| Formula | Symmetry | Case | Functional | Remark | top zone-centre optical mode [cm-1] |
|---|---|---|---|---|---|
| B2 ScAg | Pm-3m, No. 221 | - | DFT-r2SCAN | without LO-TO splitting | 165 |
| B6 Sb1 | R-3m, No. 166 | - | DFT-PBE | without LO-TO splitting | 964 |
| SnS | Pnma | -0.8% biaxial strain in the (010) plane | DFT-PBEsol | without LO-TO splitting | 278 |
| B1 Ga4 N6 Sc1 | P3m1, No. 156 | - | MACE-MPA-0 (machine-learned potential) | without LO-TO splitting | 973 |